Computed values

Within DFT-r2SCAN, GaAg₂KF₆ (P2₁/c) is found to have a 4p-projected electron count per Ga site in the occupied bands of 0.6, a centroid of the occupied Ga 4p PDOS (E_VBM = 0) of -4.98 eV, a 2p-projected electron count per F site in the occupied bands of 5.6 and a centroid of the occupied F 2p PDOS (E_VBM = 0) of -3.65 eV.

SnPd₆Mn₂ (P-1) was studied in DFT-r2SCAN, where its 5p-projected electron count per Sn site in the occupied bands equals 2.7 and its band center ε_5p − EF of occupied Sn states equals -4.11 eV.

IrHoGe (Pnma) was studied in DFT-r2SCAN, where its 5d-projected electron count per Ho site in the occupied bands equals 2.2, its band center ε_5d − EF of occupied Ho states equals -2.83 eV, its 5d-projected electron count per Ir site in the occupied bands equals 8.0, its band center ε_5d − EF of occupied Ir states equals -2.94 eV, its 4s-projected electron count per Ge site in the occupied bands equals 1.3 and its band center ε_4s − EF of occupied Ge states equals -9.51 eV.

Within DFT-r2SCAN, SrBi₂O₆Te (R3) is found to have a 6s-projected electron count per Bi site in the occupied bands of 1.7, a centroid of the occupied Bi 6s PDOS (E_VBM = 0) of -8.40 eV, a 6p-projected electron count per Bi site in the occupied bands of 1.4, a centroid of the occupied Bi 6p PDOS (E_VBM = 0) of -3.63 eV, a 5s-projected electron count per Te site in the occupied bands of 1.4 and a centroid of the occupied Te 5s PDOS (E_VBM = 0) of -8.65 eV.

SnGa₃In₃ (P6₃/m) was studied in DFT-r2SCAN, where its 4p-projected electron count per Ga site in the occupied bands equals 1.7, its band center ε_4p − EF of occupied Ga states equals -3.98 eV, its 5s-projected electron count per Sn site in the occupied bands equals 1.5, its band center ε_5s − EF of occupied Sn states equals -6.45 eV, its 5p-projected electron count per Sn site in the occupied bands equals 2.3 and its band center ε_5p − EF of occupied Sn states equals -3.25 eV.

Within DFT-r2SCAN, ScGa (I41/amd) is found to have a 3d-projected electron count per Sc site in the occupied bands of 1.7, a band center ε_3d − EF of occupied Sc states of -1.47 eV, a 4s-projected electron count per Ga site in the occupied bands of 1.1, a band center ε_4s − EF of occupied Ga states of -6.46 eV, a 4p-projected electron count per Ga site in the occupied bands of 2.6 and a band center ε_4p − EF of occupied Ga states of -2.22 eV.

Within DFT-r2SCAN, InAu₅Pd₂Ca₂ (P4/mbm) is found to have a 5p-projected electron count per In site in the occupied bands of 2.6 and a band center ε_5p − EF of occupied In states of -3.22 eV.

Pt₆Rh₂Mo (P4₂/mnm) was studied in DFT-r2SCAN, where its 4d-projected electron count per Mo site in the occupied bands equals 5.0, its band center ε_4d − EF of occupied Mo states equals -3.85 eV, its 4d-projected electron count per Rh site in the occupied bands equals 8.2, its band center ε_4d − EF of occupied Rh states equals -2.93 eV, its 5d-projected electron count per Pt site in the occupied bands equals 8.9 and its band center ε_5d − EF of occupied Pt states equals -3.83 eV.

Within DFT-r2SCAN, ZrPd7Al2 (I4/mmm) is found to have a 4d-projected electron count per Zr site in the occupied bands of 2.7, a band center ε_4d − EF of occupied Zr states of -3.26 eV, a 4d-projected electron count per Pd site in the occupied bands of 9.3, a band center ε_4d − EF of occupied Pd states of -3.40 eV, a 3p-projected electron count per Al site in the occupied bands of 2.0 and a band center ε_3p − EF of occupied Al states of -3.59 eV.

AgBC₄N₄ (P-43m) was studied in DFT-r2SCAN, where its 4d-projected electron count per Ag site in the occupied bands equals 9.8, its centroid of the occupied Ag 4d PDOS (E_VBM = 0) equals -0.69 eV, its 2p-projected electron count per B site in the occupied bands equals 2.3, its centroid of the occupied B 2p PDOS (E_VBM = 0) equals -6.71 eV, its 2p-projected electron count per C site in the occupied bands equals 2.5 and its centroid of the occupied C 2p PDOS (E_VBM = 0) equals -4.07 eV.

FeScC (C2/m) was studied in DFT-r2SCAN, where its 3d-projected electron count per Sc site in the occupied bands equals 1.9, its band center ε_3d − EF of occupied Sc states equals -2.60 eV, its 3d-projected electron count per Fe site in the occupied bands equals 6.7, its band center ε_3d − EF of occupied Fe states equals -2.72 eV, its 2p-projected electron count per C site in the occupied bands equals 3.4 and its band center ε_2p − EF of occupied C states equals -4.26 eV.

Within DFT-r2SCAN, Rb3TeO3F3 (R3) is found to have a 2p-projected electron count per O site in the occupied bands of 5.1, a centroid of the occupied O 2p PDOS (E_VBM = 0) of -1.05 eV, a 2p-projected electron count per F site in the occupied bands of 5.7 and a centroid of the occupied F 2p PDOS (E_VBM = 0) of -3.80 eV.